ordered Zr0.25Ti0.75O2 in P-4m2, +3% [001] uniaxial strain | PBE | mean ε_trans: -0.930 %
wurtzite GaP, -1.2% [11-20] uniaxial strain | PBE | mean ε_trans: 0.245 %
ordered In0.5Ga0.5Se in R3m, +1.2% [11-20] uniaxial strain | PBE+D3(BJ) | mean ε_trans: -0.313 %
ZrTaC2 in R-3m, +1% [0001] uniaxial strain | PBEsol | mean ε_trans: -0.244 %
GeSb2S4 in R3m, -0.5% uniaxial strain along [0001] | r²SCAN+rVV10 | mean ε_trans: 0.076 %
ordered Cd0.5Zn0.5Se0.5Te0.5 in R3m, +1% [1-100] uniaxial strain | PBEsol | mean ε_trans: -0.314 %
MgSnN2 in R3m, +2% uniaxial strain along [0001] | PBE | mean ε_trans: -0.331 %
ordered Mg0.6Zn0.4O in R-3m, -2% [1-100] uniaxial strain | PBEsol | mean ε_trans: 0.509 %
α-Si3N4, +0.5% [1-100] uniaxial strain | PBEsol | mean ε_trans: -0.122 %
Ba2H3NO6 in P-62m, +2% [0001] uniaxial strain | PBEsol | mean ε_trans: -0.467 %
BaMnPBi in I4/mmm, -3% uniaxial strain along [001] | PBE (remark: not the ground state) | mean ε_trans: 0.721 %
AgLi5AlSn in R3m, -2.4% [0001] uniaxial strain | PBEsol | mean ε_trans: 0.243 %
ordered SnS0.2Te0.8 in I4/mmm, +0.75% [001] uniaxial strain | PBE | mean ε_trans: -0.050 %
ordered Sn0.2Ge0.8S0.2Te0.8 in R3m, +1% [11-20] uniaxial strain | rev-vdW-DF2 | mean ε_trans: -0.321 %
Zn2SbBr in P3m1, +2% [1-100] uniaxial strain | PBE+D3(BJ) | mean ε_trans: -0.774 %
HfTaNbC3 in P3m1, -1% [0001] uniaxial strain | PBE | mean ε_trans: 0.251 %
PtAgCu2 in R-3m, +0.8% uniaxial strain along [0001] | PBE | mean ε_trans: -0.199 %
Li2MgZrO4 in I-4m2, -0.8% [001] uniaxial strain | r²SCAN | mean ε_trans: 0.136 %
ordered K1.5Na0.5CrO4 in P-3m1, -1% [0001] uniaxial strain | PBE | mean ε_trans: 0.196 %
ordered Sn0.125Si0.875C in P3m1, -2% [0001] uniaxial strain | PBEsol | mean ε_trans: 0.240 %
Ti5Ga4 in P63/mcm, +2% [0001] uniaxial strain | r²SCAN | mean ε_trans: -0.374 %
ZrN in P63/mmc, -0.5% [0001] uniaxial strain | PBEsol | mean ε_trans: 0.109 %
TaMo3As4 in P-6m2, +2% [0001] uniaxial strain | PBE | mean ε_trans: -0.771 %
lonsdaleite Ge, -1.5% [11-20] uniaxial strain | PBEsol | mean ε_trans: 0.242 %